formula, method, remark, terrace hopping rate per path at 25 °C [s⁻¹], terrace hopping rate per path at 100 °C [s⁻¹], terrace hopping rate per path at 250 °C [s⁻¹], terrace hopping rate per path at 400 °C [s⁻¹]
a single Hf adatom at an A step (with a square microfacet) of Cu(111), transition-state theory on PBEsol with r²SCAN+rVV10's prefactor, "the same calculation in r2SCAN+rVV10 missed its lab check on barriers; the adatom is metastable, as it's lower once it enters or rearranges the surface; only a scale, as the barrier is under 3 kT", 1.3e+11, 2.1e+11, 3.6e+11, 4.8e+11